Simulation summary

Calculations on a near-interfacial N-DB (backed by 2 Si, H added) in the Si2N2O/Si(001) stack (0.4 angstroms inside the Si2N2O (amorphous) from interface 1) with HSE06 hybrid DFT (remark: one site in one model; a lower structure may be missing; not checked against measurements) yield a binding energy (positive if bound) relative to interstitial H 4.5 Å into the amorphous Si2N2O (Fermi level at the VBM of Si) of -1.16 eV and a binding energy (positive if bound) relative to interstitial H 4.5 Å into the amorphous Si2N2O (Fermi level at mid-gap of Si) of -0.03 eV.